compound; space group; system; theory; remark; result
monoclinic hafnium oxide; -; technetium-on-hafnium substitution, most stable configuration of each charge state; DD-r2SCAN; "the supercell may bias an open shell's anisotropy; not checked against measurements"; "lowest principal value of the elastic dipole (positive if it expands the crystal) (charge -1, Fermi level at the valence band top) -5.0 eV; middle principal value of the elastic dipole (positive if it expands the crystal) (charge -1, Fermi level at the valence band top) 2.3 eV; highest principal value of the elastic dipole (positive if it expands the crystal) (charge -1, Fermi level at the valence band top) 6.1 eV"
4H-silicon carbide; P63mc; interstitial chlorine atom, lowest-energy state along the hop path; hybrid DFT (HSE06); "a rival form or path lies close; not checked against measurements"; "lowest principal value of the elastic dipole (positive if it expands the crystal) (charge -1, Fermi level at the valence band top) 17.4 eV; middle principal value of the elastic dipole (positive if it expands the crystal) (charge -1, Fermi level at the valence band top) 20.2 eV; highest principal value of the elastic dipole (positive if it expands the crystal) (charge -1, Fermi level at the valence band top) 45.6 eV"
zinc-blende SiGe; -; complex formed by a boron-on-germanium substitution and an interstitial hydrogen atom, alloy with ordered site occupancies, energetically preferred defect structure taken separately for each charge; DD-r2SCAN; not checked against measurements; "lowest principal value of the elastic dipole (positive if it expands the crystal) (charge 0) -7.3 eV; middle principal value of the elastic dipole (positive if it expands the crystal) (charge 0) -7.3 eV; highest principal value of the elastic dipole (positive if it expands the crystal) (charge 0) -1.0 eV"
wurtzite gallium nitride; P63mc; fluorine-on-nitrogen substitution, most stable configuration of each charge state; DD-r2SCAN; not checked against measurements; "lowest principal value of the elastic dipole (positive if it expands the crystal) (charge +2, Fermi level at the valence band top) 3.9 eV; middle principal value of the elastic dipole (positive if it expands the crystal) (charge +2, Fermi level at the valence band top) 10.4 eV; highest principal value of the elastic dipole (positive if it expands the crystal) (charge +2, Fermi level at the valence band top) 10.4 eV"
θ-alumina; -; complex formed by a vacancy on the aluminum sublattice and an interstitial hydrogen atom, most stable configuration of each charge state; DD-r2SCAN; not checked against measurements; "lowest principal value of the elastic dipole (positive if it expands the crystal) (charge -2, Fermi level at the valence band top) -20.4 eV; middle principal value of the elastic dipole (positive if it expands the crystal) (charge -2, Fermi level at the valence band top) 1.5 eV; highest principal value of the elastic dipole (positive if it expands the crystal) (charge -2, Fermi level at the valence band top) 10.8 eV"
C54 titanium disilicide; Fddd; complex formed by a gold-on-titanium substitution and a vacancy on the titanium sublattice, lowest-energy state along the hop path; DFT (PBEsol); "a rival form or path lies close; not checked against measurements"; "lowest principal value of the elastic dipole (positive if it expands the crystal) -5.7 eV; middle principal value of the elastic dipole (positive if it expands the crystal) -0.4 eV; highest principal value of the elastic dipole (positive if it expands the crystal) 3.6 eV"
β-gallium oxide; -; molybdenum-on-gallium substitution, most stable configuration of each charge state; DD-r2SCAN; not checked against measurements; "lowest principal value of the elastic dipole (positive if it expands the crystal) (charge +3, Fermi level at the valence band top) 7.2 eV; middle principal value of the elastic dipole (positive if it expands the crystal) (charge +3, Fermi level at the valence band top) 11.0 eV; highest principal value of the elastic dipole (positive if it expands the crystal) (charge +3, Fermi level at the valence band top) 11.6 eV"
wurtzite zinc oxide; -; interstitial nitrogen atom, most stable configuration of each charge state; DD-r2SCAN; not checked against measurements; "lowest principal value of the elastic dipole (positive if it expands the crystal) (charge +1, Fermi level at the valence band top) 12.9 eV; middle principal value of the elastic dipole (positive if it expands the crystal) (charge +1, Fermi level at the valence band top) 13.7 eV; highest principal value of the elastic dipole (positive if it expands the crystal) (charge +1, Fermi level at the valence band top) 16.6 eV"
cubic yttrium oxide; Ia-3; complex formed by an aluminum-on-yttrium substitution and an interstitial hydrogen atom, most stable configuration of each charge state; hybrid DFT (HSE06); "the supercell may bias an open shell's anisotropy; not checked against measurements"; "lowest principal value of the elastic dipole (positive if it expands the crystal) (charge +2, Fermi level at the valence band top) -9.0 eV; middle principal value of the elastic dipole (positive if it expands the crystal) (charge +2, Fermi level at the valence band top) -7.0 eV; highest principal value of the elastic dipole (positive if it expands the crystal) (charge +2, Fermi level at the valence band top) 3.1 eV"
2H-aluminum nitride; -; complex formed by a zirconium-on-aluminum substitution and a vacancy on the nitrogen sublattice, most stable configuration of each charge state; hybrid DFT (HSE06); not checked against measurements; "lowest principal value of the elastic dipole (positive if it expands the crystal) (charge 0) 4.8 eV; middle principal value of the elastic dipole (positive if it expands the crystal) (charge 0) 7.6 eV; highest principal value of the elastic dipole (positive if it expands the crystal) (charge 0) 12.8 eV"
carbon (C); Fd-3m; complex formed by a substitutional nitrogen atom and a monovacancy, most stable configuration of each charge state; DFT (r2SCAN); -; "lowest principal value of the elastic dipole (positive if it expands the crystal) (charge 0) -7.2 eV; middle principal value of the elastic dipole (positive if it expands the crystal) (charge 0) 0.2 eV; highest principal value of the elastic dipole (positive if it expands the crystal) (charge 0) 8.3 eV"
rutile tin dioxide; P42/mnm; nitrogen-on-oxygen substitution, most stable configuration of each charge state; hybrid DFT (HSE06); "the supercell may bias an open shell's anisotropy; not checked against measurements"; "lowest principal value of the elastic dipole (positive if it expands the crystal) (charge 0) 2.4 eV; middle principal value of the elastic dipole (positive if it expands the crystal) (charge 0) 4.1 eV; highest principal value of the elastic dipole (positive if it expands the crystal) (charge 0) 5.2 eV"
HZO (HfZrO4); Pc; complex formed by a titanium-on-hafnium substitution and an interstitial hydrogen atom, alloy with ordered site occupancies, energetically preferred defect structure taken separately for each charge; DFT (r2SCAN); not checked against measurements; "lowest principal value of the elastic dipole (positive if it expands the crystal) (charge +1, Fermi level at the valence band top) -7.9 eV; middle principal value of the elastic dipole (positive if it expands the crystal) (charge +1, Fermi level at the valence band top) -4.3 eV; highest principal value of the elastic dipole (positive if it expands the crystal) (charge +1, Fermi level at the valence band top) -1.5 eV"
IGZO (InGaZnO4); P2/m; complex formed by a vacancy on the gallium sublattice and a vacancy on the oxygen sublattice, cation-ordered structure, lowest-energy configuration for each charge state; HSEsol; "the supercell may bias an open shell's anisotropy; not checked against measurements"; "lowest principal value of the elastic dipole (positive if it expands the crystal) (charge 0) 0.8 eV; middle principal value of the elastic dipole (positive if it expands the crystal) (charge 0) 5.6 eV; highest principal value of the elastic dipole (positive if it expands the crystal) (charge 0) 7.2 eV"
bixbyite In2O3; Ia-3; Se on O's site, in its lowest form at each charge; DFT (r2SCAN); not checked against measurements; "lowest principal value of the elastic dipole (positive if it expands the crystal) (charge 0) 14.2 eV; middle principal value of the elastic dipole (positive if it expands the crystal) (charge 0) 17.0 eV; highest principal value of the elastic dipole (positive if it expands the crystal) (charge 0) 25.8 eV"
beta-Si3N4; P63/m; interstitial O next to interstitial O, in its lowest form at each charge; DFT (r2SCAN); not checked against measurements; "lowest principal value of the elastic dipole (positive if it expands the crystal) (charge 0) 12.2 eV; middle principal value of the elastic dipole (positive if it expands the crystal) (charge 0) 21.4 eV; highest principal value of the elastic dipole (positive if it expands the crystal) (charge 0) 27.4 eV"